{"formula": "Hf2VC3(110) slab", "sg": "I4/mmm", "case": "6.7 Å thick film", "xc": "HSE12s+SOC", "electronic density of states near the Fermi level (within about 0.2 eV) [states/eV per atom]": 0.230}
{"formula": "K2HgSeTe", "sg": "P21/m", "case": "Sb substituting for Se (Sb_Se), 1 in every 6 substituted", "xc": "HSE06", "calculated largest Eg near the Fermi energy [eV]": 1.295, "calculated energy separation between the highest filled and lowest empty states [eV]": 1.295, "M_tot per cell [μ_B]": 1, "maximum local spin moment [μ_B]": 0.371}
{"formula": "Sr2In3Bi2", "sg": "C2/m", "case": "(110) surface, 4.7 Å film", "xc": "PBEsol", "electron work function [eV]": 3.2}
{"formula": "Ta3Fe7CoSn", "sg": "R3m", "xc": "PBEsol+DMFT", "maximum long-time d-shell magnetic moment in the paramagnetic phase [μ_B]": 0.912, "maximum equal-time d-shell moment [μ_B]": 1.966, "quasiparticle mass renormalisation": 1.996}
{"formula": "SrMoF6", "sg": "P312", "case": "Y substituting for Sr (Y_Sr), 1 in every 6 substituted", "xc": "PBEsol", "calculated largest Eg near the Fermi energy [eV]": 0.919, "calculated energy separation between the highest filled and lowest empty states [eV]": 0.000}
{"formula": "TiWPt2Al4", "sg": "Pmm2", "case": "neutral Pt-on-Al antisite (site 4 of 4), 32-atom cell", "xc": "HSE06", "electronic density of states near the Fermi level (within about 0.4 eV) [states/eV per atom]": 0.448}
{"formula": "BaFe2Si2", "sg": "I4/mmm", "xc": "PET-OMat-S (machine-learned potential)", "lowest ω_opt(Γ) (< 0 if imaginary) [cm-1]": 111.3}
{"formula": "TiIrGe", "sg": "P-62c", "case": "Pb substituting for Ge (Pb_Ge), 1 in every 12 substituted", "xc": "r2SCAN", "substitution energy [eV]": 1.6}
{"formula": "1T-VS2", "case": "Ga substituting for vanadium (Ga_V), 1 in every 9 substituted", "xc": "r2SCAN+D3(BJ)", "a [Å]": 3.275, "lattice constant c [Å]": 5.679, "average nearest-neighbor distance at the 6-coordinate dopant site [Å]": 2.396, "change in cell volume per atom [%]": 1.343}
{"formula": "In5Sn2Bi4", "sg": "P2/m", "case": "neutral In vacancy (V_In) (site 2 of 3), relative to the pure elements, supercell of 33 atoms", "xc": "HSE06", "remark": "doubtful: it includes the strain energy of another functional's geometry", "E_f [eV]": 0.0}
{"formula": "NbTi5C6", "sg": "P2/m", "xc": "WC", "electronic density of states near the Fermi level (within about 0.4 eV) [states/eV per atom]": 0.228}
{"formula": "HfS2Cl2", "case": "I substituting for Cl in a sheet, 1 in 12", "xc": "MACE-MPA-0 (machine-learned potential)", "substitution energy [eV]": 1.1}
{"formula": "KTlS3", "sg": "Cc", "case": "Te substituting for S (Te_S) (next to 2 S), 1 in every 18 substituted", "xc": "HSE06", "calculated largest Eg near the Fermi energy [eV]": 1.536, "calculated energy separation between the highest filled and lowest empty states [eV]": 1.536}
{"formula": "Ni2AgCuAl6(11-20) slab", "sg": "P3m1", "case": "8.2 Å thick film", "xc": "PBEsol", "surface energy [J/m²]": 1.4}
{"formula": "CuAl2-type Fe2B", "case": "neutral antisite B on the Fe sublattice (B_Fe), 24 atoms per supercell", "xc": "PBEsol", "average outward relaxation of the first-neighbor shell around the defect [Å]": -0.022, "maximum host-atom displacement Δr_max [Å]": 0.163}
{"formula": "Y2Pt(001) slab", "sg": "Pnma", "case": "17.4 Å thick film", "xc": "r2SCAN+D3(BJ)-ATM", "electronic density of states near the Fermi level (within about 0.4 eV) [states/eV per atom]": 0.905}
{"formula": "HRhS2", "sg": "Pmn21", "case": "2D slab, number of layers: 1", "xc": "GW (G0W0@r2SCAN)", "calculated band gap [eV]": 1.7}
{"formula": "ScRh4", "sg": "I4/m", "xc": "r2SCAN", "a [Å]": 6.119, "lattice constant c [Å]": 3.922, "calculated density [g/cm^3]": 10.32, "nearest-neighbor distance averaged over all atoms [Å]": 2.654, "shortest interatomic distance [Å]": 2.638}
{"formula": "hcp Co", "case": "substitutional Ge impurity (Ge_Co), 1 in every 36 substituted", "xc": "MGGAC", "remark": "doubtful", "M_tot per cell [μ_B]": 61.57}
{"formula": "MnAu3", "case": "(100) film, about 8 Å thick, with Pd for the outermost Au", "xc": "PBEsol", "nearest-neighbor distance averaged over all atoms [Å]": 2.701, "vertical distance between the top and bottom atoms [Å]": 5.714, "nearest-neighbor distance between a substituted site and the rest of the film [Å]": 2.634}
{"formula": "Hf2FePdCu2Al2", "sg": "Pmm2", "case": "Au substituting for Pd (Au_Pd), 1 in every 4 substituted", "xc": "r2SCAN", "electronic density of states near the Fermi level (within about 0.4 eV) [states/eV per atom]": 0.403, "M_tot per cell [μ_B]": 0.000, "maximum local spin moment [μ_B]": 1.970}
{"formula": "NdCuSi", "sg": "P63/mmc", "xc": "PBEsol+SOC", "electronic density of states near the Fermi level (within about 0.2 eV) [states/eV per atom]": 2.535, "maximum local spin moment [μ_B]": 2.941, "largest absolute orbital contribution to an atom's magnetic moment [μ_B]": 2.421}
{"formula": "Sr7Bi3O2", "sg": "I4/mmm", "case": "La substituting for Sr (La_Sr) (site 3 of 3), 1 in every 14 substituted", "xc": "r2SCAN+SOC", "electronic density of states near the Fermi level (within about 0.4 eV) [states/eV per atom]": 0.472}
{"formula": "Pt8Al(100) slab", "sg": "I4/mmm", "case": "4.1 Å thick film", "xc": "r2SCAN", "nearest-neighbor distance averaged over all atoms [Å]": 2.651, "extent of the slab's atomic coordinates along the surface normal [Å]": 2.655, "shortest interatomic distance [Å]": 2.597}